{"compound": "Heusler Ru2TiSi", "method": "DFT (r2SCAN)", "shear modulus [GPa]": 149, "Young's modulus [GPa]": 377}
{"compound": "PaON", "space_group": "P4/nmm", "method": "DFT (r2SCAN)", "shear modulus [GPa]": 103, "Young's modulus [GPa]": 271}
{"compound": "La3CuHfS7", "space_group": "P63", "method": "DFT (r2SCAN)", "shear modulus [GPa]": 25, "Young's modulus [GPa]": 61}
{"compound": "BaTm2NiO5", "space_group": "P4/mbm", "method": "DFT (r2SCAN)", "shear modulus [GPa]": 89}
{"compound": "Mg3PdGe4O12", "space_group": "P1", "method": "DFT (r2SCAN)", "shear modulus [GPa]": 87, "Young's modulus [GPa]": 224}
{"compound": "Nb3Ru2CuSn3", "space_group": "Imm2", "method": "DFT (r2SCAN)", "shear modulus [GPa]": 66, "Young's modulus [GPa]": 173}
{"compound": "CaLa2TiO6", "space_group": "R-3", "method": "DFT (r2SCAN)", "shear modulus [GPa]": 51, "Young's modulus [GPa]": 134}
{"compound": "DyThAsS2", "space_group": "Pnma", "method": "DFT (r2SCAN)", "shear modulus [GPa]": 36, "Young's modulus [GPa]": 93}
{"compound": "TiCuSn", "space_group": "P6_3mc", "method": "DFT (r2SCAN)", "shear modulus [GPa]": 56, "Young's modulus [GPa]": 144}
{"compound": "Li2BeO2", "space_group": "I-42d", "method": "DFT (r2SCAN)", "shear modulus [GPa]": 82.3}
{"compound": "W alloyed with 4% Os in the unstrained state", "method": "VASP (PBE) with frozen cores", "shear modulus [GPa]": 156, "tetragonal shear modulus C′ [GPa]": 163, "Peierls stress [GPa]": 1.00}
{"compound": "SrPd3", "space_group": "Pm-3m", "method": "DFT (r2SCAN)", "shear modulus [GPa]": 29, "Young's modulus [GPa]": 78}